Relaxed structures from a DFT study of Al(N(CH3)2)3 adsorbed on Al/Ni-terminated NiAl(110) precovered with 3.0 (EtCp) per nm²

They can include metastable forms and reference structures, such as a clean host or a free molecule. Learned potentials proposed many of the starting structures, and made any amorphous part.

A slab (Al57C41H63N3Ni56), relaxed in rev-vdW-DF2 with the first 56 atoms held:
220
Lattice="14.112 0 0 -4.704 11.6418 0 0 0 27.5" pbc="T T F"
Ni 0 0 6
Ni 7.056 0 6
Al 4.704 0.832 6
Al 11.76 0.832 6
Ni 2.352 1.663 6
Ni 9.408 1.663 6
Al 0 2.495 6
Al 7.056 2.495 6
Ni 4.704 3.326 6
Ni 11.76 3.326 6
Al 2.352 4.158 6
Al 9.408 4.158 6
Ni 0 4.989 6
Ni 7.056 4.989 6
Al -2.352 5.821 6
Al 4.704 5.821 6
Ni 2.352 6.652 6
Ni 9.408 6.652 6
Al 0 7.484 6
Al 7.056 7.484 6
Ni -2.352 8.316 6
Ni 4.704 8.316 6
Al 2.352 9.147 6
Al 9.408 9.147 6
Ni 0 9.979 6
Ni 7.056 9.979 6
Al -2.352 10.81 6
Al 4.704 10.81 6
Ni 3.528 0 8.037
Ni 10.584 0 8.037
Al 1.176 0.832 8.037
Al 8.232 0.832 8.037
Ni 5.88 1.663 8.037
Ni 12.936 1.663 8.037
Al 3.528 2.495 8.037
Al 10.584 2.495 8.037
Ni 1.176 3.326 8.037
Ni 8.232 3.326 8.037
Al -1.176 4.158 8.037
Al 5.88 4.158 8.037
Ni 3.528 4.989 8.037
Ni 10.584 4.989 8.037
Al 1.176 5.821 8.037
Al 8.232 5.821 8.037
Ni -1.176 6.652 8.037
Ni 5.88 6.652 8.037
Al 3.528 7.484 8.037
Al 10.584 7.484 8.037
Ni 1.176 8.316 8.037
Ni 8.232 8.316 8.037
Al -1.176 9.147 8.037
Al 5.88 9.147 8.037
Ni -3.528 9.979 8.037
Ni 3.528 9.979 8.037
Al 1.176 10.81 8.037
Al 8.232 10.81 8.037
Al 4.698 0.84 10.008
Al -0.011 2.507 10.023
Al 7.052 2.493 10.014
Ni 4.708 3.337 10.029
Ni 11.758 3.325 9.991
Al 9.41 4.145 10.027
Ni -0.018 5.016 10.047
Ni 2.369 11.62 10.042
Ni 0.001 0.012 10.083
Al 11.739 0.818 10.08
Ni 9.428 1.637 10.069
Ni 2.327 1.665 10.059
Al 2.388 4.186 10.076
Ni 7.062 5.005 10.072
Al -2.342 5.839 10.053
Al 4.694 5.802 10.093
Ni 2.342 6.67 10.065
Ni 9.386 6.655 10.077
Al -0.013 7.495 10.117
Al 7.068 7.481 10.069
Ni -2.345 8.334 10.12
Ni 4.729 8.337 10.082
Al 2.342 9.144 10.067
Al 9.404 9.157 10.09
Ni -0.03 9.958 10.06
Ni 7.048 9.963 10.127
Al -2.382 10.824 10.071
Al 4.713 10.81 10.131
Ni 3.541 0.097 11.94
Ni 5.869 1.673 11.937
Ni 8.22 3.281 11.93
Ni 1.152 3.356 11.921
Ni 10.581 4.979 11.931
Ni 12.948 1.696 11.953
Ni 5.916 6.585 12
Al 3.587 7.456 12.034
Al 1.111 10.868 12.037
Al 8.186 0.873 12.11
Al 3.54 2.532 12.064
Al 10.607 2.568 12.132
Al -1.206 4.108 12.107
Al 5.889 4.094 12.122
Al 1.162 5.799 12.06
Ni -1.214 6.574 12.146
Al 10.573 7.459 12.09
Ni 1.272 8.264 12.13
Ni 8.268 8.276 12.083
Al 5.897 9.116 12.138
Al -1.212 9.233 12.126
Ni 3.399 10.009 12.098
Ni -3.593 10.058 12.076
Al 8.215 10.877 12.121
Ni 10.565 0.128 12.207
Al 1.152 0.944 12.245
Al 8.281 5.707 12.191
Ni 3.532 4.995 12.269
H 6.271 6.749 13.995
C 1.012 7.288 14.042
C 3.979 9.558 14.044
C 3.529 10.921 14.017
H 3.042 0.035 14.115
C 9.427 0.169 14.122
C -0.238 6.473 14.084
C 7.376 6.709 14.067
C -1.327 7.415 14.091
C 0.65 8.679 14.086
C -0.814 8.795 14.135
C 5.447 9.53 14.141
C 5.875 10.945 14.145
C 1.951 0.086 14.242
C 8.208 7.87 14.305
H -3.262 9.541 14.323
H 2.289 4.763 14.367
H 7.829 8.883 14.365
C -3.611 10.569 14.367
C 3.373 4.736 14.491
H 1.923 6.916 14.51
H -2.29 7.147 14.523
H 3.369 8.755 14.457
H 1.291 9.439 14.537
H 2.579 11.241 14.454
H 0.398 4.453 14.616
H 7.706 4.556 14.61
C 8.098 5.571 14.561
H 6.798 11.262 14.63
H 3.656 2.499 14.688
H -1.321 4.756 14.739
C 1.24 1.192 14.797
H 8.464 1.984 14.795
H -1.263 9.521 14.819
H 10.221 2.025 14.902
H 1.607 2.212 14.892
C 4.016 3.502 14.91
C -0.336 5.216 14.927
H 5.899 8.829 14.851
C 9.345 1.369 15.049
C 9.363 7.414 15.004
C 9.328 10.996 15.049
H 5.571 1.089 15.112
H 10.625 4.358 15.071
C 9.311 6.023 15.148
H 3.862 6.852 15.127
C 4.088 5.788 15.156
C 0.003 0.735 15.301
H 10.128 8.057 15.436
H 8.542 10.338 15.413
H 12.153 1.575 15.5
C 5.082 3.78 15.743
C 10.343 5.152 15.789
C 5.118 5.221 15.925
C 13.122 1.587 16.031
H -0.646 2.632 16.001
H 11.248 5.746 15.979
H 7.015 2.927 16.086
C 5.549 1.334 16.189
H 5.99 5.768 16.297
C 5.97 2.785 16.422
C -0.168 5.535 16.417
C 9.274 0.89 16.507
H 4.524 1.157 16.551
H 3.131 9.084 16.616
H 8.44 0.187 16.652
H 6.214 0.638 16.72
H 0.885 5.727 16.676
H -0.767 6.414 16.706
H 10.197 0.365 16.792
H 8.96 3.959 16.986
H -0.503 4.686 17.032
H 2.154 7.646 17.049
C 9.897 4.519 17.11
H 9.131 1.731 17.199
H 3.042 3.198 17.348
C 2.911 8.352 17.426
C 12.923 1.153 17.489
H 5.982 3.014 17.504
H 10.665 3.828 17.491
H 5.481 9.23 17.479
H 12.567 0.113 17.552
H 1.321 3.428 17.744
H 9.724 5.292 17.873
N 4.097 7.655 17.868
H -0.24 1.214 18.043
H 12.187 1.793 17.998
Al 4.213 5.839 17.997
H 7.221 6.042 17.981
C 2.357 3.614 18.101
H 2.438 8.939 18.246
N 2.61 5.025 18.309
C 5.122 8.576 18.308
H 5.992 8.037 18.711
H 7.585 4.521 18.836
C 6.991 5.458 18.888
H 2.473 3.017 19.035
N 5.582 5.184 19.008
H 0.675 5.479 19.082
H 4.756 9.257 19.106
C 1.75 5.566 19.347
H 1.966 6.631 19.522
H 7.388 6.032 19.754
H 5.847 3.337 20.038
C 5.313 4.309 20.132
H 4.238 4.096 20.213
H 1.875 5.035 20.317
H 5.642 4.756 21.093

A slab (Al57C41H63N3Ni56), relaxed in rev-vdW-DF2 with the first 56 atoms held:
220
Lattice="14.112 0 0 -4.704 11.6418 0 0 0 27.5" pbc="T T F"
Ni 0 0 6
Ni 7.056 0 6
Al 4.704 0.832 6
Al 11.76 0.832 6
Ni 2.352 1.663 6
Ni 9.408 1.663 6
Al 0 2.495 6
Al 7.056 2.495 6
Ni 4.704 3.326 6
Ni 11.76 3.326 6
Al 2.352 4.158 6
Al 9.408 4.158 6
Ni 0 4.989 6
Ni 7.056 4.989 6
Al -2.352 5.821 6
Al 4.704 5.821 6
Ni 2.352 6.652 6
Ni 9.408 6.652 6
Al 0 7.484 6
Al 7.056 7.484 6
Ni -2.352 8.316 6
Ni 4.704 8.316 6
Al 2.352 9.147 6
Al 9.408 9.147 6
Ni 0 9.979 6
Ni 7.056 9.979 6
Al -2.352 10.81 6
Al 4.704 10.81 6
Ni 3.528 0 8.037
Ni 10.584 0 8.037
Al 1.176 0.832 8.037
Al 8.232 0.832 8.037
Ni 5.88 1.663 8.037
Ni 12.936 1.663 8.037
Al 3.528 2.495 8.037
Al 10.584 2.495 8.037
Ni 1.176 3.326 8.037
Ni 8.232 3.326 8.037
Al -1.176 4.158 8.037
Al 5.88 4.158 8.037
Ni 3.528 4.989 8.037
Ni 10.584 4.989 8.037
Al 1.176 5.821 8.037
Al 8.232 5.821 8.037
Ni -1.176 6.652 8.037
Ni 5.88 6.652 8.037
Al 3.528 7.484 8.037
Al 10.584 7.484 8.037
Ni 1.176 8.316 8.037
Ni 8.232 8.316 8.037
Al -1.176 9.147 8.037
Al 5.88 9.147 8.037
Ni -3.528 9.979 8.037
Ni 3.528 9.979 8.037
Al 1.176 10.81 8.037
Al 8.232 10.81 8.037
Al 4.7 0.828 10.006
Al -0.007 2.482 10.022
Al 7.053 2.495 10.008
Ni 11.767 3.323 9.985
Al 9.421 4.15 10.023
Ni -0.007 4.997 10.045
Ni 2.344 6.667 10.048
Al 9.4 9.137 10.042
Al -2.364 10.816 10.036
Ni 2.368 11.612 10.038
Ni 0.02 0.009 10.061
Al 11.746 0.809 10.074
Ni 9.432 1.642 10.061
Ni 2.34 1.662 10.104
Ni 4.687 3.314 10.112
Al 2.383 4.155 10.078
Ni 7.063 5.001 10.074
Al -2.32 5.832 10.066
Al 4.696 5.791 10.061
Ni 9.414 6.651 10.088
Al 0 7.475 10.135
Al 7.084 7.481 10.061
Ni -2.317 8.308 10.081
Ni 4.73 8.336 10.073
Al 2.357 9.14 10.081
Ni -0.018 9.926 10.06
Ni 7.044 9.956 10.118
Al 4.716 10.808 10.136
Ni 3.515 0.037 11.906
Ni 5.878 1.66 11.913
Ni 12.957 1.675 11.945
Ni 1.141 3.275 11.921
Ni 8.239 3.283 11.916
Ni 10.601 4.984 11.932
Ni 5.898 6.603 11.941
Ni -3.546 9.988 11.928
Al 1.205 5.755 12.049
Al 3.581 7.442 12.032
Al 1.104 10.86 12.038
Al 8.184 0.863 12.076
Al 10.622 2.572 12.107
Al -1.195 4.077 12.11
Ni 3.572 4.938 12.129
Al 10.62 7.456 12.115
Ni 1.259 8.291 12.136
Ni 8.313 8.294 12.062
Al 5.906 9.122 12.141
Ni 3.426 10.007 12.133
Al 8.245 10.852 12.084
Ni 10.574 0.152 12.195
Al 5.929 4.097 12.169
Al 8.289 5.717 12.176
Ni -1.147 6.514 12.186
Al -1.23 9.235 12.188
Al 3.542 2.454 12.29
Al 1.129 0.829 12.466
H 6.449 6.992 13.983
C 0.003 6.433 14.109
C 7.538 6.873 14.082
C 1.147 7.386 14.057
C 0.623 8.72 14.124
C 4.067 9.587 14.098
C 3.564 10.93 14.07
C 9.423 0.222 14.165
C -1.191 7.235 14.166
C -0.842 8.661 14.205
C 5.539 9.628 14.16
C 5.903 11.058 14.186
C 8.446 7.975 14.275
C 3.776 4.363 14.362
H 3.01 5.142 14.35
H 8.145 9.015 14.373
H 8.549 2.19 14.451
H 0.853 4.457 14.458
C 8.202 5.689 14.544
H 2.115 7.117 14.49
H 3.504 8.751 14.517
H 1.187 9.563 14.524
H -3.623 9.893 14.517
H 2.591 11.215 14.476
C 1.304 0.485 14.609
H 2.396 0.523 14.55
H 2.476 2.575 14.627
C 3.489 2.956 14.556
H 7.756 4.703 14.632
H -2.104 6.848 14.609
H 6.84 11.415 14.618
H 4.416 0.243 14.765
H 10.259 2.073 14.846
H -0.856 4.596 14.804
C 5.115 4.569 14.798
H 6.055 8.938 14.837
C 9.3 1.53 14.925
C 0.102 5.139 14.897
H 5.593 5.536 14.899
C 9.613 7.439 14.912
H -1.388 9.356 14.853
C -4.016 10.839 14.884
C 4.643 2.34 15.12
H 11.219 4.834 15.067
C 9.461 6.057 15.082
C 5.633 3.333 15.236
H 10.42 8.046 15.318
C 0.545 1.443 15.391
H 0.73 2.513 15.46
H 5.875 0.694 15.649
C 4.797 0.916 15.558
H 6.64 3.157 15.616
C 9.008 11.036 15.72
C 10.389 5.094 15.754
H 9.847 4.148 15.916
C 13.62 0.796 16.035
H 8.359 10.256 16.121
C 8.928 1.317 16.399
H 11.645 1.555 16.375
C 0.428 5.388 16.372
H 7.958 0.807 16.5
H 1.463 5.735 16.51
H 2.297 9.37 16.632
H 3.028 0.812 16.846
H -0.249 6.138 16.809
H 7.658 6.894 16.766
C 4.107 0.602 16.894
H 9.68 0.709 16.921
C 12.599 1.449 16.919
H 8.851 2.285 16.92
H 0.319 4.456 16.947
H -2.614 6.54 16.973
H 6.506 8.234 16.976
H 12.93 2.478 17.141
C 10.936 5.601 17.092
H 4.653 10.17 17.207
H -0.467 11.181 17.155
H 1.716 7.864 17.393
H 4.197 3.956 17.548
H 11.613 4.861 17.546
C 7.016 7.412 17.5
C 2.308 8.774 17.569
H 4.537 1.207 17.707
H 2.464 3.638 17.776
H 10.115 5.796 17.798
H 7.243 4.748 17.86
N 3.662 8.448 17.977
H 7.26 11.321 18.035
N 6.058 6.498 18.097
C 12.342 0.695 18.228
Al 4.297 6.786 18.204
C 4.462 9.646 18.166
C 3.366 4.067 18.259
H 7.691 7.862 18.26
H 1.784 9.381 18.337
C 6.716 5.326 18.648
N 3.167 5.461 18.617
H 5.433 9.409 18.623
H 13.269 0.598 18.812
H 11.596 1.216 18.847
H 3.948 10.368 18.834
H 3.583 3.436 19.147
H 5.992 4.655 19.131
H 1.097 5.276 19.087
H 7.475 5.606 19.407
C 2.047 5.644 19.524
H 1.912 6.707 19.773
H 2.197 5.092 20.475

A slab (Al57C41H63N3Ni56), relaxed in rev-vdW-DF2 with the first 56 atoms held:
220
Lattice="14.112 0 0 -4.704 11.6418 0 0 0 27.5" pbc="T T F"
Ni 0 0 6
Ni 7.056 0 6
Al 4.704 0.832 6
Al 11.76 0.832 6
Ni 2.352 1.663 6
Ni 9.408 1.663 6
Al 0 2.495 6
Al 7.056 2.495 6
Ni 4.704 3.326 6
Ni 11.76 3.326 6
Al 2.352 4.158 6
Al 9.408 4.158 6
Ni 0 4.989 6
Ni 7.056 4.989 6
Al -2.352 5.821 6
Al 4.704 5.821 6
Ni 2.352 6.652 6
Ni 9.408 6.652 6
Al 0 7.484 6
Al 7.056 7.484 6
Ni -2.352 8.316 6
Ni 4.704 8.316 6
Al 2.352 9.147 6
Al 9.408 9.147 6
Ni 0 9.979 6
Ni 7.056 9.979 6
Al -2.352 10.81 6
Al 4.704 10.81 6
Ni 3.528 0 8.037
Ni 10.584 0 8.037
Al 1.176 0.832 8.037
Al 8.232 0.832 8.037
Ni 5.88 1.663 8.037
Ni 12.936 1.663 8.037
Al 3.528 2.495 8.037
Al 10.584 2.495 8.037
Ni 1.176 3.326 8.037
Ni 8.232 3.326 8.037
Al -1.176 4.158 8.037
Al 5.88 4.158 8.037
Ni 3.528 4.989 8.037
Ni 10.584 4.989 8.037
Al 1.176 5.821 8.037
Al 8.232 5.821 8.037
Ni -1.176 6.652 8.037
Ni 5.88 6.652 8.037
Al 3.528 7.484 8.037
Al 10.584 7.484 8.037
Ni 1.176 8.316 8.037
Ni 8.232 8.316 8.037
Al -1.176 9.147 8.037
Al 5.88 9.147 8.037
Ni -3.528 9.979 8.037
Ni 3.528 9.979 8.037
Al 1.176 10.81 8.037
Al 8.232 10.81 8.037
Al 11.76 0.831 10.038
Ni 9.423 1.67 10.018
Al -0.016 2.459 10.022
Al 7.034 2.472 10.045
Ni 11.733 3.306 10.031
Al 9.413 4.164 10.022
Ni -0.025 4.979 10.041
Al 11.73 5.798 10.032
Al 7.062 7.504 10.027
Al 9.428 9.141 9.987
Ni 7.103 10.01 10.04
Al -2.359 10.811 10.009
Al 4.755 10.815 10.011
Ni 9.371 11.616 10.048
Al 4.744 0.833 10.134
Ni 2.38 1.67 10.081
Al 2.381 4.154 10.085
Ni 7.072 5.024 10.113
Al 4.724 5.806 10.127
Ni 9.384 6.625 10.054
Ni 2.395 6.675 10.124
Al 0.004 7.451 10.098
Ni -2.283 8.31 10.066
Ni 4.715 8.285 10.088
Al 2.338 9.134 10.092
Ni -0.008 9.926 10.12
Ni 2.367 11.612 10.088
Ni 4.662 3.284 10.202
Ni 1.108 3.266 11.925
Ni 8.258 3.328 11.891
Ni 8.307 8.369 11.901
Ni -3.576 9.987 11.904
Ni 3.627 10.037 11.892
Ni -1.258 11.602 11.922
Ni 10.649 0.04 12.017
Ni 12.877 1.609 12
Ni 10.53 4.954 12.032
Al 1.209 5.728 12.028
Ni -1.298 6.481 12.032
Al 10.581 7.541 11.989
Al 1.11 0.811 12.101
Al 8.329 0.836 12.086
Al 10.584 2.469 12.136
Al -1.192 4.047 12.051
Al 5.937 4.109 12.09
Ni 3.59 4.898 12.145
Ni 6.077 6.741 12.069
Ni 1.149 8.263 12.1
Al 5.937 9.219 12.071
Ni 6.082 1.633 12.161
Al 3.549 7.592 12.227
Al 1.139 10.797 12.184
Al 8.301 5.834 12.259
Al -1.271 9.205 12.276
Al 3.391 2.418 12.451
Al 8.247 10.771 12.506
H 10.595 5.084 13.803
C 0.856 7.054 13.83
C 4.898 4.869 13.934
C 6.037 5.818 13.938
C -0.343 6.196 13.853
C -1.487 7.045 14.014
C 5.487 7.142 14.017
C 0.413 8.416 14.046
H 2.433 10.4 14.043
C 7.093 1.003 14.087
H 8.224 1.033 14.108
C 9.521 5.358 14.095
C 3.685 5.652 14.064
C 4.019 7.087 14.227
H -0.271 5.195 14.271
H 1.756 6.705 14.313
C -1.05 8.431 14.254
H 4.578 2.156 14.392
H 12.384 3.899 14.413
H 6.974 5.539 14.43
H 9.699 7.602 14.443
C 1.884 11.286 14.399
H -1.37 11.533 14.373
Al 11.617 0.906 14.515
H 4.995 3.925 14.47
H 2.81 5.222 14.549
H -2.404 6.683 14.481
H 6.074 7.941 14.464
N 8.157 11.008 14.493
C 3.481 2.127 14.559
H 1.043 9.121 14.578
H -3.859 10.662 14.645
H 0.355 0.742 14.709
H 4.812 10.328 14.717
H 9.047 3.28 14.839
C 9.389 6.628 14.822
H 6.724 9.511 14.866
C 3.12 0.772 14.981
C 9.001 4.351 15.029
C 9.485 11.366 15.014
H 8.408 8.974 15.065
C 6.65 1.815 15.215
C 7.713 9.812 15.22
H 6.871 2.876 15.321
H -0.197 3.659 15.331
H 3.582 8.899 15.328
C -1.307 3.533 15.368
H -2.721 9.1 15.434
C 3.518 7.816 15.479
C -1.622 9.065 15.51
N 10.151 0.492 15.573
N 12.412 2.183 15.581
H -1.281 10.1 15.606
C 1.233 11.339 15.633
C 3.057 2.969 15.693
H 2.455 7.606 15.662
C 4.795 10.857 15.687
H 3.268 4.023 15.823
C 8.789 6.39 16.035
H 3.739 10.972 15.984
H 9.484 11.338 16.115
C 2.534 0.816 16.219
C 6.004 1.016 16.154
H -1.688 4.215 16.165
C 8.568 4.973 16.187
H 0.788 10.499 16.167
H 7.638 10.017 16.305
H 5.265 10.2 16.454
H 10.219 2.328 16.611
C 9.758 1.336 16.683
H 8.66 1.454 16.702
C 2.498 2.188 16.674
C 4.285 7.418 16.746
H 5.357 7.649 16.669
H 8.528 7.148 16.776
H -1.621 7.26 16.762
C -1.225 8.287 16.775
H -2.529 11.607 16.8
C 12.762 1.769 16.927
H 4.19 6.339 16.941
H -0.129 8.221 16.877
H 5.898 4.746 17.029
H 12.395 0.753 17.142
H -0.255 1.776 17.082
H 7.937 3.267 17.308
C 8.006 4.355 17.433
C 5.538 1.393 17.529
H 0.922 4.378 17.498
H 5.4 2.482 17.596
H 3.887 7.955 17.622
H 4.549 0.943 17.697
H 10.044 0.893 17.665
H 12.319 2.445 17.691
H -1.616 8.787 17.676
C 6.638 4.921 17.827
H 2.611 4.748 17.912
H 6.686 6.005 17.999
C 2.099 2.628 18.053
C 1.751 4.112 18.172
H 8.716 4.522 18.265
H 1.251 2.019 18.409
C 6.489 0.907 18.635
H 7.475 1.388 18.574
H 1.944 11.461 18.569
H 2.929 2.395 18.749
H 6.263 4.451 18.749
H 1.452 4.366 19.199
H 6.066 1.127 19.627

A slab (Al57C41H63N3Ni56), relaxed in rev-vdW-DF2 with the first 56 atoms held:
220
Lattice="14.112 0 0 -4.704 11.6418 0 0 0 27.5" pbc="T T F"
Ni 0 0 6
Ni 7.056 0 6
Al 4.704 0.832 6
Al 11.76 0.832 6
Ni 2.352 1.663 6
Ni 9.408 1.663 6
Al 0 2.495 6
Al 7.056 2.495 6
Ni 4.704 3.326 6
Ni 11.76 3.326 6
Al 2.352 4.158 6
Al 9.408 4.158 6
Ni 0 4.989 6
Ni 7.056 4.989 6
Al -2.352 5.821 6
Al 4.704 5.821 6
Ni 2.352 6.652 6
Ni 9.408 6.652 6
Al 0 7.484 6
Al 7.056 7.484 6
Ni -2.352 8.316 6
Ni 4.704 8.316 6
Al 2.352 9.147 6
Al 9.408 9.147 6
Ni 0 9.979 6
Ni 7.056 9.979 6
Al -2.352 10.81 6
Al 4.704 10.81 6
Ni 3.528 0 8.037
Ni 10.584 0 8.037
Al 1.176 0.832 8.037
Al 8.232 0.832 8.037
Ni 5.88 1.663 8.037
Ni 12.936 1.663 8.037
Al 3.528 2.495 8.037
Al 10.584 2.495 8.037
Ni 1.176 3.326 8.037
Ni 8.232 3.326 8.037
Al -1.176 4.158 8.037
Al 5.88 4.158 8.037
Ni 3.528 4.989 8.037
Ni 10.584 4.989 8.037
Al 1.176 5.821 8.037
Al 8.232 5.821 8.037
Ni -1.176 6.652 8.037
Ni 5.88 6.652 8.037
Al 3.528 7.484 8.037
Al 10.584 7.484 8.037
Ni 1.176 8.316 8.037
Ni 8.232 8.316 8.037
Al -1.176 9.147 8.037
Al 5.88 9.147 8.037
Ni -3.528 9.979 8.037
Ni 3.528 9.979 8.037
Al 1.176 10.81 8.037
Al 8.232 10.81 8.037
Al 4.711 0.835 10.006
Al -0.009 2.485 10.021
Al 7.055 2.497 10.008
Ni 11.761 3.32 9.991
Al 9.417 4.144 10.028
Ni -0.02 4.999 10.04
Al 9.398 9.141 10.047
Al -2.367 10.824 10.05
Ni 2.38 11.612 10.041
Ni 0.015 0.013 10.07
Al 11.744 0.812 10.08
Ni 9.434 1.638 10.069
Ni 2.346 1.673 10.126
Ni 4.675 3.312 10.096
Al 2.378 4.161 10.076
Ni 7.072 5.008 10.059
Al -2.334 5.83 10.062
Al 4.695 5.792 10.062
Ni 9.404 6.65 10.082
Ni 2.345 6.656 10.062
Al -0.007 7.483 10.126
Al 7.083 7.486 10.066
Ni -2.323 8.309 10.085
Ni 4.731 8.338 10.074
Al 2.347 9.137 10.076
Ni -0.019 9.939 10.051
Ni 7.045 9.963 10.12
Al 4.718 10.808 10.136
Ni 3.546 0.067 11.908
Ni 5.896 1.662 11.925
Ni 12.952 1.685 11.949
Ni 1.134 3.297 11.916
Ni 8.237 3.284 11.929
Ni 10.585 4.979 11.939
Ni 5.9 6.59 11.943
Ni -3.569 9.992 11.944
Al 1.165 5.778 12.039
Al 3.58 7.457 12.019
Al 1.113 10.859 12.038
Al 8.2 0.867 12.099
Al 10.615 2.564 12.134
Al -1.204 4.09 12.104
Al 5.925 4.11 12.098
Al 10.603 7.461 12.101
Ni 1.254 8.267 12.142
Ni 8.31 8.296 12.076
Al 5.914 9.104 12.133
Ni 3.414 10.002 12.112
Al 8.235 10.861 12.102
Ni 10.574 0.127 12.211
Ni 3.515 4.979 12.157
Al 8.286 5.725 12.188
Ni -1.188 6.544 12.165
Al -1.232 9.252 12.162
Al 3.584 2.492 12.312
Al 1.14 0.854 12.401
H 6.409 6.799 14.005
C 3.561 10.894 14.037
C 9.45 0.155 14.144
C -0.173 6.441 14.107
C 7.503 6.763 14.119
C -1.293 7.341 14.132
C 1.046 7.303 14.058
C 0.63 8.677 14.12
C 4.027 9.536 14.06
C 5.497 9.527 14.143
C -0.836 8.734 14.18
C 5.906 10.946 14.158
C 3.318 4.484 14.307
C 8.344 7.925 14.311
H 2.506 0.456 14.447
H 2.294 4.843 14.376
H 7.984 8.948 14.384
C 1.415 0.445 14.529
C 3.617 3.056 14.512
H 0.449 4.386 14.507
H -2.249 7.03 14.547
H 1.99 6.965 14.491
H 3.428 8.719 14.467
H 1.253 9.467 14.543
H -3.575 9.858 14.458
H 2.603 11.196 14.466
H 6.248 1.488 14.64
H 7.868 4.607 14.625
C 8.233 5.63 14.597
H 6.84 11.276 14.616
H 8.622 2.098 14.688
H 2.828 2.328 14.683
H -1.234 4.727 14.81
H 5.975 8.825 14.835
H -1.335 9.461 14.829
C -3.949 10.823 14.796
C -0.224 5.158 14.917
C 4.41 5.204 14.869
H 4.481 6.289 14.933
C 9.379 1.376 15.045
H 10.348 1.904 15.008
C 9.517 7.469 14.991
H 4.323 0.092 15.104
C 4.869 2.977 15.188
H 10.757 4.397 15.234
C 9.451 6.084 15.166
C 0.668 1.441 15.266
H 0.897 2.504 15.317
C 5.34 4.289 15.384
H 10.286 8.118 15.404
C 5.65 1.756 15.543
C 9.059 11.07 15.603
C 13.702 0.833 15.889
H 6.269 4.547 15.888
C 10.405 5.202 15.908
C 4.842 0.532 15.97
H 8.371 10.324 16.003
H 11.291 5.78 16.213
H 6.381 2.028 16.322
H 12.481 2.516 16.397
C 0.093 5.396 16.399
H 3.067 7.844 16.396
H 0.798 11.395 16.387
H 8.085 0.44 16.545
C 9.059 0.948 16.486
H 1.131 5.73 16.535
H 4.088 0.782 16.732
H 11.762 0.949 16.781
C 12.71 1.508 16.788
H -0.567 6.165 16.829
H 9.816 0.246 16.865
H 8.871 3.994 16.88
H -0.038 4.468 16.976
H 4.588 9.652 17.042
H 9.03 1.815 17.16
C 9.758 4.583 17.154
H 3.203 6.258 17.193
H 7.448 8.498 17.288
C 3.235 7.342 17.371
H 10.462 3.918 17.68
H 9.429 5.368 17.849
H 9.034 7.942 17.857
H 2.373 7.618 18.015
N 4.501 7.737 17.953
C 4.613 9.182 18.046
C 13.206 1.622 18.237
C 8.026 8.257 18.194
H 0.029 2.2 18.287
H 6.095 3.077 18.305
H 3.661 3.723 18.364
H 5.551 9.477 18.537
Al 5.722 6.607 18.621
H 3.776 9.62 18.629
H 13.412 0.625 18.655
H 8.158 9.194 18.777
H 12.459 2.115 18.879
H 7.302 4.245 18.906
N 5.302 4.915 19.02
N 7.372 7.216 18.963
C 6.289 3.852 19.075
C 3.955 4.401 19.195
H 3.221 5.217 19.244
H 9.151 6.445 19.845
H 6.281 3.338 20.058
H 3.869 3.821 20.135
C 8.147 6.826 20.126
H 7.636 6.034 20.693
H 8.311 7.68 20.814
